Task: estimate the PBEsol result for Mg2SbCl in R3m (remark: doubtful).
Answer: ε(0) 55.7

Task: estimate the PBEsol result for tetragonal MgCrO4 (magnesium chromate) in I41/amd.
Answer: ε(0) 22.6

Task: estimate the PBE+D3(BJ) result for Janus SnSSe (-2.4% biaxial strain in the (0001) plane).
Answer: ε(0) 16.9

In experiments on HfO2 (phase not stated) at ambient pressure, the static permittivity is 25 (bulk value).
Task: estimate the LDA result for tetragonal HfO2 (hafnium oxide) in P42/nmc (at 2 GPa).
Answer: ε(0) 48.1

Task: estimate the PBE result for Hf2SnSiO8 in Cmm2.
Answer: ε(0) 24.5

Task: estimate the PBE result for rhombohedral Al2PAs in R3m (+2.4% biaxial strain in the (0001) plane).
Answer: ε(0) 11.3

As measured, RbI (Fm-3m) has a static permittivity of 5 (at 2 MHz).
Task: estimate the PBEsol result for rocksalt rubidium iodide.
Answer: ε(0) 5.3

Task: estimate the PBE result for GeSi5C5Sn in R3 (-1% biaxial strain in the (0001) plane).
Answer: ε(0) 12.7

Task: estimate the PBEsol result for rhombohedral MgZnO2 in R-3m.
Answer: ε(0) 16.2

Q: What does r²SCAN give for trigonal InAl2N3 in P3m1 (on the lattice of GaAl2N3)?
A: The ε(0) is 8.3.

Measurements on ZnO (P63mc) find a static permittivity of 8.84.
Q: What does PBE+D3(BJ) give for ZnO in P63/mmc (remark: doubtful)?
A: The ε(0) is 11.3.

When unstrained RbBr (Fm-3m) is measured, the static permittivity is 4.9 (infrared reflectivity oscillator fit).
Q: What does PBEsol give for cubic RbBr (rubidium bromide) in Pm-3m (+6.75% shear strain between [001] and [110])?
A: The ε(0) is 8.2.

Q: What does PBEsol give for MgS3 in P-421m?
A: The ε(0) is 9.9.

As measured, SiO2 (P41212) has a static permittivity of 3.81 (cristobalite, ceramic, microwave frequency).
Q: What does PBE give for low cristobalite (silica)?
A: The ε(0) is 4.0.

Task: estimate the PBEsol result for hexagonal Ca3S2Se in P-6m2.
Answer: ε(0) 11.9

Q: What does PBEsol give for hexagonal Cs3AgO in P63/mmc (-1% biaxial strain in the (10-10) plane)?
A: The ε(0) is 11.2.